First-principles data

Si-I, complex of the Si self-interstitial and a substitutional Ge impurity, total spin moment of 1 μB in the +1 charge state and 0 μB in the 0 charge state, with a metastable structure in the 0 charge state by DFT-r2SCAN (remark: one charge is never the lowest (negative U); it has rearranged away from the named sites; such energies were too low in their lab check) → vertical luminescence energy for conduction-band electron capture, initial defect charge +1 0.12 eV, vertical electron photoionization energy of the defect in charge state 0 0.65 eV, vertical optical emission energy, defect to valence band, charge 0 before capture 0.12 eV, vertical optical transition energy for hole ionization at q = +1 0.66 eV
Ga$_2$O$_3$ (amorphous), reaction Ga-O + H2 → Ga-H + H-O of one molecule with one Ga-O bond, at one 1.78 Å bond picked for a low transition state and for a low product, with the attacked Ga bonded to 4 O, and the leaving O to 2 Ga at an angle of 140° to the bond, at the transition state by r2SCAN+rVV10 (remark: a learned potential made the glass; reducing the cations instead may be far more favourable; the attacked bond doesn't fully break) → net Bader charge of the gallium atom under attack 1.94 e, leaving O Bader charge -1.25 e, Bader charge on the attacking H atom of the molecule -0.40 e, q$_{Bader}$(transferred H) 0.40 e
α-Bi$_2$Te$_3$, vanadium substituting for Bi by DFT-HSE06 (remark: this method missed its lab check) → highest stable charge state 0.00 e, lower limit of the stable charge states -1 e
the reaction (CH3)2NNH2* → N(CH3)2* + NH2* on Mo(110) precovered with 2.9 (CH3)3CN per nm², 1.75 nm² cell by r2SCAN+rVV10//rev-vdW-DF2 (remark: the same calculation in rev-vdW-DF2 missed its lab check on clean surfaces' barriers; any barrier to entering the layer is left out) → saddle-point energy with respect to the gaseous reactant -0.24 eV
otherwise clean Si(001)-2×1, with its top layer of Ge, reaction C3H7* → H* + C3H6(g) (β-hydride elimination; the group's β H atom goes to a surface Ge atom that is two bonds from its site) at the two atoms of one dimer (Ge-C3H7 and Ge-H), 2.36 nm² cell by r2SCAN+rVV10 (remark: not checked against measurements; a spin crossing wasn't calculated; a state with two lone dangling bonds may have a lower, spin-polarized form) → E$_a$ 1.55 eV, transition-state energy relative to the adsorbed products 0.49 eV, overall barrier height including desorption, max(E$_j$ − E$_i$) over all states i and later states j 1.87 eV
amorphous In-Zn oxide (In:Zn = 1:3), Zn atom (bonded to 4 O; 2.44 Å from the defect) at two interstitial H from a split H2 (charge 0; as one H on metal and a hydroxyl; the metals nearest to either H are Zn at 1.6 Å, Zn at 2.3 Å, Zn at 2.4 Å, Zn at 2.4 Å and Zn at 2.6 Å) by DFT-r2SCAN (remark: not checked against measurements; a learned potential made the glass; with the core hole its sign may differ) → Zn 1s binding energy shift without final-state effects, relative to the Zn average in the defect-free film 0.03 eV, initial-state chemical shift of the Zn 1s XPS binding energy from the same atom's defect-free value 0.34 eV
O₂Si≡Si• centre near the SiO$_2$/Si(111) interface, 1.4 Å into the amorphous SiO2 from interface 1, total charge 0, reaction: Si-H + H′2 → Si-H′ + HH′ by HISS (remark: one path at one site in one model; the same calculation in HSE06 missed its lab check) → activation energy of the forward reaction 2.22 eV, backward barrier 2.23 eV, reaction energy, ΔE 0.00 eV
interstitial H in amorphous In-W-Zn oxide (In:W:Zn = 3:1:2), 155-atom sample no. 5 by HISS + transition-state theory with r2SCAN prefactors (remark: a learned potential made the glass; the activation energy is too high, to judge by measurements on In-Ga-Zn oxides) → E$_a$(D) of the defect (q = +1, 100–400 °C) 1.19 eV, log10 of the Arrhenius prefactor of the diffusivity in cm²/s for charge +1 between 100 and 400 °C -2.0